We ran G0W0 from r²SCAN (with r²SCAN's spin-orbit coupling added) on Ga3SbSeS2 (#8) and found that its computed G0W0+SOC direct band gap is 1.33 eV and its computed difference between the direct and fundamental band gaps (G0W0+SOC) is 0.23 eV. We ran G0W0 from r²SCAN (with r²SCAN's spin-orbit coupling added) on AsS2 (#4) and found that its computed G0W0+SOC direct band gap is 2.36 eV and its computed difference between the direct and fundamental band gaps (G0W0+SOC) is 0.00 eV. We ran G0W0 from r²SCAN on aluminium nitride and found that its computed G0W0+SOC direct band gap is 6.37 eV and its computed difference between the direct and fundamental band gaps (G0W0+SOC) is 0.00 eV. We ran G0W0 from r²SCAN (with r²SCAN's spin-orbit coupling added) on bismuth disulfide (#36) and found that its computed G0W0+SOC direct band gap is 1.14 eV and its computed difference between the direct and fundamental band gaps (G0W0+SOC) is 0.08 eV. We ran G0W0 from r²SCAN (with r²SCAN's spin-orbit coupling added) on GaTe2O4F3 (#15) and found that its computed G0W0+SOC direct band gap is 6.28 eV and its computed difference between the direct and fundamental band gaps (G0W0+SOC) is 0.00 eV. We ran G0W0 from r²SCAN (with r²SCAN's spin-orbit coupling added) on bismuth zinc titanate (#1) and found that its computed G0W0+SOC direct band gap is 4.68 eV and its computed difference between the direct and fundamental band gaps (G0W0+SOC) is 0.13 eV. When epsilon-InSe (P-6m2) is calculated with G0W0 from r²SCAN (with r²SCAN's spin-orbit coupling added), the computed G0W0+SOC direct band gap is 1.39 eV and the computed difference between the direct and fundamental band gaps (G0W0+SOC) is 0.00 eV. We ran G0W0 from r²SCAN (with r²SCAN's spin-orbit coupling added) on orthorhombic plumbous fluoride and found that its computed G0W0+SOC direct band gap is 6.69 eV and its computed difference between the direct and fundamental band gaps (G0W0+SOC) is 0.27 eV. When diarsenic tritelluride (#161) is calculated with G0W0 from r²SCAN (with r²SCAN's spin-orbit coupling added), the computed G0W0+SOC direct band gap is 1.65 eV and the computed difference between the direct and fundamental band gaps (G0W0+SOC) is 0.15 eV. When CsTaS3 (#36) is calculated with G0W0 from r²SCAN (with r²SCAN's spin-orbit coupling added), the computed G0W0+SOC direct band gap is 1.68 eV and the computed difference between the direct and fundamental band gaps (G0W0+SOC) is 0.00 eV. We ran G0W0 from r²SCAN (with r²SCAN's spin-orbit coupling added) on Ca3LaAs3 (#198) and found that its computed G0W0+SOC direct band gap is 1.88 eV and its computed difference between the direct and fundamental band gaps (G0W0+SOC) is 0.03 eV. When KSbTe2 (R-3m) is calculated with G0W0 from r²SCAN (with r²SCAN's spin-orbit coupling added), the computed G0W0+SOC direct band gap is 1.55 eV and the computed difference between the direct and fundamental band gaps (G0W0+SOC) is 0.38 eV.